Relaxed structures from a DFT study of interstitial H in amorphous In-Ga-Mg oxide (In:Ga:Mg = 1:1:1)

They can include metastable forms and reference structures, such as a clean host or a free molecule. Learned potentials proposed many of the starting structures, and made any amorphous part.

A periodic cell (Ga22HIn22Mg22O88, charge +1), relaxed in r2SCAN:
155
Lattice="12.4288 0 0 0 12.4288 0 0 0 12.4288" pbc="T T T"
O 6.822 8.832 0.047
O 5.313 6.11 0.226
In 1.999 0.059 0.38
Ga 1.319 4.461 0.408
O 8.398 1.668 0.498
In 6.755 4.534 0.502
O 8.394 5.792 0.516
O 8.349 11.368 0.55
O 5.734 2.775 0.649
O 0.176 2.763 0.75
O 2.191 6.33 0.65
Ga 9.602 0.331 0.778
Mg 6.645 0.924 0.77
Ga 11.417 6.889 0.827
In 2.014 8.633 0.795
Ga 8.393 9.531 0.822
O 3.307 1.551 1.011
Ga 11.006 3.794 0.978
O 12.375 8.454 1.064
O 12.151 5.248 1.278
In 5.249 7.923 1.351
O 4.824 9.981 1.49
O 2.185 4.117 2.097
O 10.984 10.858 2.122
O 1.079 0.295 2.257
O 10.383 0.996 2.374
O 5.881 0.283 2.483
Ga 2.512 5.959 2.509
In 8.329 6.525 2.538
O 3.181 7.98 2.454
O 8.675 8.782 2.47
O 10.107 4.007 2.551
O 7.006 4.769 2.606
O 10.584 6.89 2.565
In 1.065 2.372 2.677
In 11.093 8.946 2.847
Ga 5.167 11.05 2.88
In 4.076 1.266 2.953
O 6.305 7.429 3.074
Ga 9.556 2.414 3.202
O 7.822 1.857 3.337
O 3.485 11.647 3.361
O 1.103 6.589 3.479
Ga 10.705 12.031 3.548
Ga 6.782 3.325 3.602
In 11.869 5.405 3.7
O 3.958 5.573 3.659
H 4.183 8.774 3.833
O 0.529 9.513 3.899
In 1.445 11.448 3.903
O 5.109 2.756 4.112
O 0.063 3.472 4.118
Mg 8.242 9.703 4.13
O 6.472 10.627 4.09
Mg 7.404 0.083 4.223
O 2.538 1.976 4.229
Mg 2.014 8.143 4.191
Ga 5.144 6.787 4.34
O 9.17 11.485 4.442
O 8.535 6.284 4.622
O 12.046 0.074 4.75
In 3.37 3.901 4.815
O 4.328 8.514 4.767
O 10.12 8.967 4.862
O 10.047 2.227 4.974
O 7.302 3.538 5.452
Ga 9.777 7.248 5.47
Mg 11.866 2.351 5.565
O 11.523 6.625 5.564
Mg 12.203 8.697 5.653
Mg 5.787 9.704 5.651
Mg 7.449 5.376 5.926
O 4.672 0.337 5.994
O 2.181 5.109 5.956
O 5.676 6.149 5.965
O 2.022 11.451 6.008
O 7.512 0.914 6.117
Mg 2.761 1.041 6.079
Ga 8.672 2.403 6.088
O 1.615 8.305 6.127
In 5.705 2.141 6.224
O 7.622 9.733 6.45
In 9.549 10.535 6.516
O 3.757 2.834 6.696
In 0.1 11.958 6.763
O 0.934 1.666 6.865
O 11.577 3.838 6.988
Mg 2.782 9.629 6.957
O 11.619 10.039 6.962
Mg 2.038 6.689 7.085
In 1.239 3.835 7.217
O 4.73 10.07 7.216
O 9.52 7.227 7.273
Mg 11.247 6.113 7.622
Ga 4.75 11.858 7.558
O 9.838 12.132 7.749
O 7.761 5.11 7.821
Ga 5.202 6.415 7.783
O 3.685 7.434 7.825
O 9.071 2.586 7.872
In 7.962 0.707 8.28
O 6.276 2.359 8.284
Ga 8.167 6.8 8.376
O 6.51 7.624 8.429
Mg 6.581 9.766 8.403
Ga 10.675 3.289 8.532
O 0.932 5.672 8.459
Mg 4.193 2.987 8.713
O 3.525 0.107 8.78
O 5.147 4.827 8.761
Mg 12.348 9.504 8.781
O 6.203 11.938 8.767
O 0.356 12.034 8.794
O 2.201 3.22 9.014
Ga 6.838 4 8.966
O 2.005 9.592 8.968
Mg 0.99 1.538 9.069
O 11.564 7.726 9.059
O 10.524 4.998 9.249
O 11.513 1.983 9.526
Mg 10.769 12.301 9.612
In 3.532 8.309 9.744
Ga 2.006 4.818 9.917
O 8.123 9.758 9.878
O 5.329 9.346 10.037
In 1.985 11.445 9.997
Mg 12.047 6.096 10.101
Ga 4.877 0.294 10.248
O 8.811 0.587 10.177
O 8.488 7.019 10.173
O 3.066 6.309 10.272
In 10.009 8.595 10.326
O 11.279 10.329 10.255
O 4.556 2.078 10.492
Mg 6.957 8.246 10.57
O 7.646 3.929 10.658
Mg 7.907 11.455 10.94
O 1.261 0.86 11.012
O 0.636 4.757 11.117
In 9.346 5.289 11.079
Mg 8.739 2.292 11.168
O 3.58 11.685 11.348
Mg 11.963 1.879 11.49
O 10.883 6.692 11.557
O 6.138 12.161 11.568
O 10.291 3.423 11.781
O 3.101 4.136 11.824
In 5.079 10.288 11.897
O 10.996 0.147 12.004
Ga 3.645 5.973 11.964
O 3.676 8.424 11.962
Ga 4.13 2.649 12.18
O 1.3 10.524 12.335
O 9.957 9.112 12.391
In 11.589 10.513 12.393

A periodic cell (Ga22HIn22Mg22O88, charge +1), relaxed in HSE06:
155
Lattice="12.4288 0 0 0 12.4288 0 0 0 12.4288" pbc="T T T"
O 6.819 8.828 0.042
O 5.288 6.118 0.248
In 2.001 0.055 0.372
Ga 1.312 4.459 0.403
O 8.379 1.653 0.496
In 6.728 4.562 0.54
O 8.366 5.795 0.529
O 8.348 11.351 0.543
O 5.737 2.798 0.604
Mg 6.618 0.938 0.749
O 0.173 2.759 0.739
O 2.197 6.328 0.666
Ga 9.578 0.322 0.779
Ga 11.416 6.871 0.833
In 2.008 8.633 0.815
Ga 8.394 9.519 0.816
O 3.34 1.524 0.984
Ga 11.005 3.785 0.974
O 12.378 8.423 1.076
O 12.147 5.236 1.282
In 5.244 7.936 1.347
O 4.846 9.988 1.483
O 2.176 4.109 2.082
O 10.991 10.828 2.135
O 1.115 0.323 2.263
O 10.36 0.961 2.381
O 5.871 0.305 2.462
O 10.114 3.973 2.547
Ga 2.508 5.944 2.513
In 8.317 6.534 2.548
O 3.176 7.991 2.463
O 8.662 8.771 2.466
O 7.015 4.755 2.628
O 10.585 6.882 2.571
In 1.064 2.386 2.68
In 11.12 8.926 2.85
In 4.071 1.274 2.943
Ga 5.179 11.07 2.865
O 6.287 7.406 3.053
Ga 9.571 2.392 3.216
O 7.836 1.851 3.364
O 3.499 11.66 3.355
O 1.106 6.572 3.486
Ga 10.715 12.006 3.548
Ga 6.794 3.313 3.621
In 11.869 5.405 3.702
O 3.943 5.569 3.673
H 4.17 8.77 3.836
O 0.548 9.515 3.895
In 1.465 11.445 3.885
O 5.119 2.75 4.117
O 0.049 3.474 4.11
Mg 8.258 9.709 4.123
O 6.484 10.646 4.075
Mg 7.424 0.082 4.242
O 2.554 2.005 4.221
Mg 2.002 8.132 4.184
Ga 5.136 6.788 4.334
O 9.184 11.479 4.458
O 8.528 6.304 4.627
O 12.062 0.035 4.743
In 3.396 3.9 4.84
O 4.348 8.517 4.761
O 10.144 8.962 4.851
O 10.058 2.213 4.988
O 7.312 3.537 5.464
Ga 9.783 7.252 5.47
Mg 11.871 2.369 5.573
O 11.52 6.616 5.564
Mg 5.809 9.715 5.634
Mg 12.211 8.71 5.653
Mg 7.443 5.381 5.919
O 4.681 0.345 5.999
O 2.199 5.091 5.981
O 5.671 6.153 5.958
O 2.049 11.45 5.985
O 7.515 0.917 6.128
Mg 2.777 1.055 6.065
Ga 8.678 2.397 6.095
O 1.621 8.298 6.122
In 5.717 2.136 6.232
O 7.642 9.723 6.42
In 9.551 10.544 6.51
O 3.782 2.833 6.698
In 0.154 11.944 6.74
O 0.946 1.673 6.851
O 11.586 3.827 7.006
Mg 2.815 9.588 6.956
O 11.622 10.055 6.957
Mg 2.043 6.685 7.082
In 1.23 3.842 7.226
O 4.752 10.07 7.2
O 9.527 7.234 7.271
Ga 4.752 11.853 7.547
Mg 11.243 6.134 7.638
O 7.762 5.126 7.81
Ga 5.206 6.429 7.775
O 3.681 7.443 7.837
O 9.777 12.098 7.784
O 9.081 2.579 7.872
In 7.953 0.714 8.295
O 6.289 2.37 8.28
Ga 8.174 6.809 8.371
O 6.518 7.63 8.415
Mg 6.576 9.759 8.402
Ga 10.668 3.296 8.544
O 0.926 5.688 8.458
Mg 4.195 3.005 8.708
O 5.157 4.837 8.745
O 3.525 0.092 8.765
Mg 12.342 9.512 8.784
O 6.192 11.946 8.765
O 0.355 12.046 8.767
O 2.193 3.24 9.011
Ga 6.846 4.013 8.953
O 2.006 9.596 8.973
Mg 0.969 1.55 9.066
O 11.552 7.742 9.082
O 10.517 5.004 9.253
O 11.507 1.988 9.537
Mg 10.749 12.293 9.598
In 3.519 8.308 9.759
Ga 1.993 4.843 9.908
O 8.121 9.764 9.88
In 1.996 11.468 9.95
O 5.319 9.33 10.04
Mg 12.018 6.102 10.114
Ga 4.871 0.284 10.236
O 8.794 0.599 10.189
O 8.492 7.032 10.166
O 3.078 6.309 10.277
In 10.003 8.612 10.33
O 11.285 10.338 10.26
O 4.538 2.063 10.473
O 7.656 3.94 10.636
Mg 6.962 8.26 10.568
Mg 7.898 11.459 10.946
O 1.25 0.833 11.005
O 0.643 4.794 11.12
In 9.321 5.296 11.087
Mg 8.721 2.303 11.179
O 3.564 11.665 11.323
Mg 11.952 1.845 11.497
O 10.857 6.678 11.574
O 6.118 12.149 11.563
O 10.267 3.434 11.789
O 3.094 4.133 11.825
In 5.066 10.283 11.889
O 10.983 0.136 12.024
Ga 3.633 5.963 11.972
O 3.651 8.441 11.966
Ga 4.127 2.647 12.158
O 9.962 9.125 12.381
O 1.284 10.525 12.425
In 11.588 10.52 12.399

A periodic cell (Ga22HIn22Mg22O88, charge +1), relaxed in r2SCAN:
155
Lattice="12.4288 0 0 0 12.4288 0 0 0 12.4288" pbc="T T T"
O 6.788 8.863 0.098
O 1.304 10.542 0.081
In 2.065 0.05 0.173
O 5.28 6.154 0.303
Ga 1.316 4.491 0.391
O 8.402 1.669 0.493
In 6.715 4.573 0.521
O 8.364 5.824 0.52
O 2.122 6.328 0.615
O 8.356 11.38 0.552
Ga 9.617 0.335 0.745
O 5.703 2.787 0.692
Mg 6.657 0.91 0.76
O 0.171 2.729 0.78
Ga 11.412 6.862 0.831
In 1.999 8.644 0.844
Ga 8.391 9.542 0.83
O 3.298 1.538 0.94
Ga 10.999 3.769 0.994
O 12.35 8.436 1.051
O 12.145 5.222 1.291
In 5.22 7.966 1.482
O 4.694 10.027 1.485
O 2.242 4.137 2.029
O 11.032 10.829 2.122
O 1.222 0.319 2.239
O 10.403 0.959 2.356
O 3.194 7.901 2.414
H 2.178 0.176 2.47
O 5.851 0.286 2.459
Ga 2.523 5.98 2.491
O 8.672 8.786 2.474
O 10.089 3.969 2.556
O 7.012 4.808 2.607
In 8.294 6.562 2.564
O 10.572 6.871 2.565
In 1.096 2.487 2.687
In 11.1 8.919 2.847
In 4.186 1.458 2.87
Ga 5.046 11.084 2.894
Ga 9.57 2.366 3.195
O 6.281 7.519 3.215
O 7.822 1.848 3.335
O 3.366 11.814 3.261
O 1.132 6.592 3.503
Ga 10.657 11.982 3.534
Ga 6.862 3.371 3.618
In 11.875 5.45 3.724
O 3.956 5.63 3.675
O 0.586 9.404 3.885
In 1.419 11.291 4.016
O 5.178 2.834 4.125
O 0.052 3.51 4.128
Mg 8.168 9.674 4.148
O 6.388 10.65 4.058
Mg 7.359 0.067 4.217
O 2.605 2.083 4.155
Mg 2.192 8.104 4.254
Ga 4.997 6.96 4.449
O 9.123 11.461 4.415
O 8.522 6.295 4.643
O 12.052 12.384 4.691
O 10.152 8.957 4.843
In 3.459 3.992 4.873
O 10.074 2.138 4.965
O 4.158 8.52 5.03
O 7.372 3.548 5.455
Ga 9.756 7.263 5.492
Mg 11.855 2.419 5.585
O 11.495 6.609 5.583
Mg 12.226 8.639 5.644
Mg 5.753 9.632 5.583
O 4.707 0.349 5.913
Mg 7.399 5.396 5.922
Mg 2.78 1.079 6.001
O 2.189 5.122 6
O 5.588 6.069 5.979
O 2.053 11.55 5.99
O 7.524 0.907 6.113
Ga 8.703 2.379 6.079
In 5.742 2.149 6.214
O 1.585 8.239 6.18
O 7.65 9.656 6.31
In 9.557 10.5 6.485
O 3.793 2.833 6.676
In 0.115 11.937 6.726
O 0.92 1.703 6.813
Mg 3.157 9.172 6.811
O 11.632 10.021 6.937
O 11.552 3.87 6.995
In 1.225 3.847 7.228
Mg 1.994 6.655 7.166
O 4.856 10.081 7.242
O 9.511 7.255 7.298
Ga 4.766 11.87 7.477
Mg 11.218 6.114 7.638
O 7.739 5.114 7.823
Ga 5.187 6.395 7.79
O 9.805 12.08 7.754
O 9.077 2.57 7.863
O 3.674 7.444 7.854
In 7.974 0.7 8.278
O 6.286 2.362 8.278
Ga 8.152 6.8 8.385
O 6.494 7.617 8.414
Mg 6.56 9.736 8.402
Ga 10.652 3.305 8.536
O 0.918 5.631 8.504
O 3.567 0.203 8.674
Mg 4.194 2.947 8.692
O 0.337 12.069 8.742
O 5.122 4.817 8.785
Mg 12.385 9.457 8.751
O 6.191 11.965 8.76
Mg 0.945 1.572 9.013
O 2.212 3.198 8.997
Ga 6.82 4.007 8.975
O 2.009 9.564 8.984
O 11.571 7.697 9.063
O 10.492 5.001 9.262
O 11.49 1.992 9.513
Mg 10.775 12.28 9.605
In 2.073 11.498 9.747
In 3.501 8.32 9.793
O 8.112 9.752 9.871
Ga 2.046 4.765 9.964
Mg 12.054 6.055 10.109
O 5.328 9.321 10.058
Ga 4.944 0.291 10.192
O 8.812 0.583 10.184
O 8.476 7.025 10.182
O 11.316 10.31 10.241
O 3.038 6.316 10.267
In 10.019 8.589 10.307
O 4.589 2.065 10.48
Mg 6.957 8.252 10.615
O 7.63 3.93 10.668
O 1.265 0.878 10.906
Mg 7.91 11.444 10.942
O 0.617 4.663 11.105
In 9.327 5.295 11.1
Mg 8.737 2.3 11.164
O 3.585 11.65 11.205
Mg 11.97 1.91 11.466
O 10.887 6.671 11.559
O 6.134 12.146 11.572
O 10.294 3.421 11.786
O 3.13 4.177 11.769
In 5.069 10.274 11.906
O 11.026 0.143 11.989
Ga 3.631 6.073 11.975
O 3.642 8.389 11.973
Ga 4.137 2.68 12.139
O 9.935 9.126 12.364
In 11.605 10.492 12.385

A periodic cell (Ga22HIn22Mg22O88, charge +1), relaxed in HSE06:
155
Lattice="12.4288 0 0 0 12.4288 0 0 0 12.4288" pbc="T T T"
O 6.78 8.858 0.096
O 1.28 10.556 0.147
In 2.068 0.049 0.182
O 5.26 6.159 0.321
Ga 1.306 4.497 0.39
O 8.373 1.65 0.481
O 8.337 5.822 0.531
O 8.352 11.358 0.545
O 5.7 2.812 0.647
In 6.691 4.595 0.564
O 2.125 6.326 0.621
Ga 9.585 0.327 0.747
Mg 6.62 0.927 0.728
O 0.17 2.732 0.773
Ga 11.412 6.848 0.834
In 1.993 8.646 0.846
Ga 8.39 9.525 0.825
O 3.318 1.528 0.926
Ga 10.998 3.763 0.99
O 12.359 8.411 1.048
O 12.141 5.214 1.297
In 5.212 7.976 1.478
O 4.717 10.032 1.484
O 2.233 4.141 2.022
O 11.036 10.798 2.124
O 1.232 0.36 2.248
O 5.838 0.317 2.432
O 10.377 0.932 2.357
O 3.194 7.902 2.404
H 2.182 0.218 2.478
O 10.085 3.937 2.544
Ga 2.524 5.978 2.49
O 8.659 8.767 2.465
O 7.023 4.796 2.633
In 8.292 6.567 2.572
O 10.586 6.871 2.571
In 1.089 2.514 2.689
In 11.16 8.902 2.849
In 4.181 1.474 2.867
Ga 5.058 11.113 2.875
Ga 9.583 2.348 3.209
O 6.273 7.49 3.185
O 3.373 11.833 3.241
O 7.834 1.846 3.364
O 1.141 6.593 3.507
Ga 10.672 11.959 3.523
Ga 6.87 3.361 3.641
In 11.885 5.47 3.736
O 3.94 5.626 3.694
O 0.635 9.414 3.875
O 6.399 10.678 4.039
In 1.442 11.302 4.001
O 2.612 2.116 4.145
O 5.181 2.832 4.133
O 0.034 3.526 4.118
Mg 8.194 9.689 4.12
Mg 7.384 0.068 4.229
Mg 2.21 8.103 4.234
Ga 5.02 6.938 4.436
O 9.142 11.462 4.415
O 8.543 6.309 4.641
O 12.06 12.335 4.684
O 10.223 8.957 4.819
In 3.466 3.994 4.893
O 10.084 2.136 4.979
O 4.207 8.507 5.011
O 7.378 3.548 5.472
Ga 9.772 7.288 5.486
Mg 11.852 2.464 5.599
O 11.506 6.614 5.591
Mg 12.263 8.653 5.643
Mg 5.819 9.622 5.558
O 4.7 0.365 5.929
Mg 7.422 5.403 5.917
Mg 2.782 1.109 5.989
O 2.193 5.106 6.025
O 5.61 6.074 5.977
O 2.069 11.601 5.955
O 7.52 0.907 6.12
Ga 8.704 2.369 6.084
In 5.746 2.146 6.222
O 1.627 8.244 6.166
O 7.722 9.595 6.192
In 9.576 10.501 6.455
O 3.811 2.842 6.681
Mg 3.266 9.08 6.745
In 0.16 11.932 6.71
O 0.919 1.728 6.806
O 11.649 10.034 6.933
O 11.554 3.882 7.018
Mg 1.992 6.655 7.164
O 4.899 10.073 7.209
In 1.213 3.859 7.251
O 9.513 7.252 7.286
Ga 4.75 11.856 7.466
Mg 11.202 6.125 7.647
O 7.743 5.133 7.817
Ga 5.207 6.397 7.787
O 9.739 12.031 7.776
O 9.088 2.552 7.861
O 3.68 7.433 7.866
In 7.957 0.695 8.287
O 6.297 2.367 8.273
Ga 8.157 6.816 8.381
O 6.501 7.63 8.402
Ga 10.643 3.309 8.55
O 0.916 5.652 8.512
Mg 6.512 9.741 8.464
O 3.553 0.141 8.684
Mg 4.198 2.978 8.692
O 0.33 12.083 8.721
O 5.144 4.821 8.776
Mg 12.361 9.46 8.767
O 6.172 11.959 8.752
Mg 0.931 1.575 9.023
O 2.205 3.215 9.003
Ga 6.839 4.009 8.961
O 11.539 7.709 9.084
O 1.951 9.546 9.089
O 10.479 5.003 9.269
O 11.486 1.998 9.524
Mg 10.749 12.269 9.581
In 3.467 8.313 9.809
In 2.043 11.493 9.759
O 8.087 9.754 9.887
Ga 2.031 4.787 9.964
Mg 12.021 6.062 10.117
O 5.299 9.297 10.071
Ga 4.913 0.272 10.184
O 8.794 0.587 10.185
O 8.472 7.033 10.18
O 11.296 10.323 10.245
O 3.062 6.307 10.271
In 10 8.602 10.316
O 4.561 2.046 10.461
O 7.649 3.931 10.642
Mg 6.952 8.25 10.627
O 1.247 0.847 10.914
Mg 7.899 11.449 10.951
O 0.616 4.703 11.11
In 9.303 5.295 11.107
Mg 8.726 2.302 11.168
O 3.562 11.635 11.215
Mg 11.95 1.874 11.478
O 10.859 6.654 11.576
O 6.11 12.132 11.559
O 10.274 3.423 11.794
O 3.118 4.173 11.77
In 5.053 10.269 11.905
O 11.002 0.136 12.008
Ga 3.623 6.058 11.983
O 3.619 8.402 11.98
Ga 4.128 2.678 12.117
O 9.939 9.133 12.356
In 11.594 10.504 12.386

A periodic cell (Ga22HIn22Mg22O88, charge -1), relaxed in r2SCAN:
155
Lattice="12.4288 0 0 0 12.4288 0 0 0 12.4288" pbc="T T T"
In 11.508 10.446 0.004
O 5.282 6.064 0.341
Ga 1.181 4.617 0.431
O 8.292 1.587 0.507
In 6.721 4.482 0.514
O 8.409 5.728 0.516
O 8.424 11.223 0.504
In 1.999 0.03 0.588
O 2.124 6.415 0.616
O 0.102 2.886 0.745
Ga 11.123 7.042 0.746
In 2.007 8.672 0.73
Ga 8.327 9.364 0.696
Ga 9.533 0.29 0.765
O 5.612 2.716 0.76
Mg 6.561 0.848 0.894
Ga 10.915 3.873 0.951
O 12.365 8.459 0.953
O 3.035 1.825 1.071
O 11.98 5.391 1.219
In 5.253 7.92 1.482
O 5.24 10.007 1.661
O 2.002 4.337 2.142
O 0.667 0.406 2.275
O 8.378 8.638 2.339
O 10.293 0.928 2.359
O 3.165 8.032 2.399
O 10.823 10.597 2.376
Ga 2.398 6.158 2.529
O 3.107 11.843 2.461
In 1.049 2.465 2.635
O 10.083 3.98 2.562
O 7.052 4.7 2.581
In 8.238 6.521 2.57
O 10.537 6.995 2.583
O 5.794 0.179 2.675
In 4.143 1.441 2.82
In 11.721 8.75 2.96
Ga 4.68 11.007 3.111
Ga 9.545 2.382 3.208
O 6.213 7.274 3.182
H 6.745 10.029 3.174
O 7.803 1.826 3.334
O 0.936 6.932 3.422
Ga 10.899 12.088 3.549
Ga 6.809 3.32 3.645
Mg 9.024 9.932 3.58
In 11.859 5.452 3.66
O 3.761 5.716 3.757
In 1.513 11.694 3.865
O 0.797 9.69 4.014
O 7.081 10.419 3.999
O 5.103 2.853 4.135
O 0.066 3.538 4.134
Mg 7.458 0.037 4.218
O 2.567 2.005 4.161
Mg 2.322 8.35 4.243
Ga 5 6.894 4.491
O 9.362 11.637 4.536
O 8.573 6.243 4.627
O 12.093 0.236 4.838
In 3.34 3.97 4.841
O 10.306 8.97 4.803
O 10.055 2.286 4.975
O 4.324 8.511 5.052
Ga 9.796 7.295 5.403
O 7.338 3.528 5.475
Mg 11.894 2.334 5.558
O 11.526 6.618 5.583
Mg 6.001 9.727 5.564
Mg 12.313 8.716 5.746
Mg 7.441 5.381 5.923
O 2.118 11.679 5.866
O 2.086 5.103 5.99
O 5.604 6.005 6.014
O 4.669 0.384 6.084
O 7.513 0.908 6.12
Mg 2.788 1.148 6.064
Ga 8.697 2.377 6.116
In 5.713 2.167 6.234
O 1.695 8.282 6.172
In 9.564 10.602 6.489
O 3.758 2.892 6.707
Mg 3.379 9.056 6.732
O 7.645 9.908 6.721
In 0.263 11.939 6.785
O 0.977 1.698 6.931
O 11.561 3.811 7.019
O 11.658 10.086 6.979
Mg 1.975 6.655 7.143
O 9.447 7.189 7.201
O 4.915 10.105 7.215
In 1.223 3.819 7.299
Mg 11.152 6.062 7.571
Ga 4.688 11.852 7.62
O 7.707 5.101 7.838
Ga 5.179 6.362 7.811
O 9.815 12.149 7.806
O 9.057 2.567 7.908
O 3.667 7.412 7.874
In 7.943 0.67 8.294
O 6.249 2.364 8.298
Ga 8.113 6.812 8.337
O 6.45 7.614 8.445
Mg 6.587 9.852 8.436
O 0.949 5.646 8.519
Ga 10.68 3.237 8.564
Mg 4.187 2.96 8.745
O 5.103 4.813 8.839
Mg 12.355 9.519 8.822
O 0.379 12 8.844
O 3.487 0.05 8.893
O 6.16 11.993 8.861
Ga 6.798 3.993 8.989
O 11.519 7.72 8.97
O 2.217 3.208 9.088
Mg 1.038 1.493 9.154
O 10.491 4.966 9.23
O 1.896 9.511 9.295
O 11.539 1.957 9.581
Mg 10.763 12.288 9.606
In 3.521 8.342 9.821
O 8.101 9.739 9.943
Ga 2.048 4.811 10.005
Mg 12.036 6.095 10.039
O 8.434 6.994 10.134
O 5.294 9.416 10.053
O 8.797 0.581 10.208
In 1.943 11.399 10.184
Ga 4.851 0.26 10.335
O 3.092 6.342 10.316
In 9.968 8.558 10.269
O 11.21 10.301 10.291
O 4.542 2.065 10.545
Mg 6.878 8.219 10.499
O 7.567 3.902 10.697
In 9.294 5.262 11.036
Mg 7.874 11.454 10.952
O 1.263 0.833 11.132
O 0.601 4.8 11.111
Mg 8.655 2.263 11.197
O 10.83 6.671 11.444
O 3.59 11.686 11.503
Mg 11.967 1.827 11.566
O 6.14 12.155 11.655
O 10.195 3.395 11.781
O 3.063 4.203 11.816
Ga 3.641 6.014 12.024
O 3.744 8.452 12.042
In 5.106 10.268 12.018
O 10.977 0.09 12.067
Ga 4.03 2.684 12.187
O 6.761 8.697 12.385
O 9.969 8.904 12.417
O 1.228 10.552 12.368

A periodic cell (Ga22HIn22Mg22O88, charge -1), relaxed in HSE06:
155
Lattice="12.4288 0 0 0 12.4288 0 0 0 12.4288" pbc="T T T"
Ga 1.238 4.571 0.423
O 5.262 6.087 0.355
O 8.287 1.579 0.516
O 8.36 5.738 0.533
O 8.361 11.248 0.54
In 2.009 0.028 0.581
In 6.693 4.514 0.558
O 2.133 6.399 0.635
O 5.642 2.743 0.698
O 0.135 2.855 0.722
Ga 8.34 9.386 0.696
Ga 9.512 0.275 0.79
Ga 11.257 6.943 0.802
In 2.009 8.665 0.758
Mg 6.554 0.836 0.884
O 3.093 1.791 1.046
Ga 10.952 3.831 0.957
O 12.372 8.437 0.979
O 12.049 5.319 1.264
In 5.257 7.941 1.482
O 5.197 10.012 1.643
O 2.05 4.295 2.135
O 0.689 0.438 2.27
O 8.466 8.61 2.314
O 10.275 0.911 2.381
O 3.182 8.012 2.393
O 10.787 10.617 2.408
O 3.078 11.835 2.433
O 10.082 3.948 2.535
Ga 2.438 6.12 2.533
In 1.053 2.471 2.645
O 7.05 4.696 2.615
In 8.247 6.516 2.577
O 10.607 6.958 2.606
O 5.779 0.186 2.653
In 4.128 1.4 2.832
In 11.658 8.791 2.945
H 6.707 10.121 3.134
Ga 9.539 2.378 3.21
O 6.23 7.278 3.159
Ga 4.62 10.967 3.153
O 7.803 1.824 3.357
O 1.008 6.881 3.453
Mg 9.005 9.924 3.592
Ga 10.853 12.086 3.59
Ga 6.801 3.307 3.663
In 11.918 5.47 3.711
O 3.809 5.673 3.75
In 1.496 11.678 3.833
O 0.782 9.668 3.982
O 7.103 10.431 3.961
O 5.103 2.824 4.14
O 0.059 3.54 4.13
Mg 7.429 0.037 4.212
O 2.575 2.024 4.155
Mg 2.326 8.336 4.23
Ga 5.033 6.867 4.476
O 8.592 6.245 4.628
O 9.338 11.624 4.576
O 12.077 0.226 4.84
In 3.362 3.958 4.85
O 10.308 8.957 4.796
O 10.051 2.286 4.979
O 4.328 8.452 5.05
Ga 9.812 7.288 5.415
O 7.333 3.522 5.487
Mg 5.974 9.755 5.511
Mg 11.885 2.346 5.56
O 11.544 6.621 5.604
Mg 12.324 8.736 5.725
O 2.096 11.709 5.819
Mg 7.463 5.374 5.924
Mg 2.782 1.16 6.049
O 2.1 5.087 5.995
O 5.636 6.008 6.013
O 4.652 0.401 6.105
O 7.498 0.908 6.129
Ga 8.689 2.361 6.114
In 5.712 2.16 6.246
O 1.699 8.295 6.174
In 9.537 10.604 6.501
O 3.774 2.901 6.706
Mg 3.417 9.005 6.707
O 7.632 9.888 6.688
In 0.274 11.938 6.762
O 0.975 1.724 6.915
O 11.557 3.817 7.038
O 11.651 10.097 6.965
Mg 1.976 6.655 7.125
O 9.461 7.189 7.209
O 4.912 10.099 7.193
In 1.206 3.832 7.296
Mg 11.165 6.082 7.605
Ga 4.681 11.839 7.611
O 7.723 5.11 7.839
Ga 5.199 6.367 7.804
O 9.763 12.135 7.818
O 9.066 2.559 7.9
O 3.67 7.398 7.881
In 7.922 0.685 8.31
O 6.261 2.375 8.297
Ga 8.131 6.811 8.35
Mg 6.583 9.84 8.411
O 0.926 5.674 8.511
O 6.467 7.609 8.451
Ga 10.665 3.252 8.577
Mg 4.187 2.989 8.739
O 5.125 4.819 8.828
Mg 12.349 9.514 8.809
O 0.39 12.031 8.803
O 6.146 11.998 8.845
O 3.478 0.013 8.886
Ga 6.817 4 8.985
O 11.495 7.735 9.024
Mg 1.018 1.511 9.142
O 2.204 3.241 9.076
O 10.484 4.976 9.257
O 1.873 9.508 9.331
O 11.528 1.964 9.586
Mg 10.746 12.297 9.569
In 3.505 8.344 9.821
O 8.093 9.764 9.924
Ga 2.024 4.849 9.983
Mg 11.997 6.108 10.081
O 8.456 7.02 10.142
O 5.279 9.401 10.054
In 1.942 11.411 10.15
O 8.778 0.598 10.215
O 11.225 10.342 10.242
Ga 4.832 0.25 10.319
O 3.102 6.341 10.311
In 9.954 8.609 10.266
O 4.509 2.052 10.519
Mg 6.887 8.245 10.499
O 7.591 3.918 10.681
Mg 7.861 11.467 10.961
O 1.245 0.798 11.123
O 0.616 4.843 11.124
In 9.276 5.28 11.075
Mg 8.651 2.276 11.221
O 10.811 6.667 11.526
O 3.57 11.667 11.481
Mg 11.96 1.784 11.566
O 6.113 12.149 11.637
O 10.19 3.412 11.797
O 3.066 4.203 11.823
Ga 3.632 6.026 12.022
O 3.709 8.454 12.029
In 5.09 10.267 12.012
O 10.954 0.082 12.091
Ga 4.048 2.686 12.169
O 9.967 9.039 12.345
O 6.77 8.72 12.387
O 1.217 10.543 12.424
In 11.528 10.47 12.373
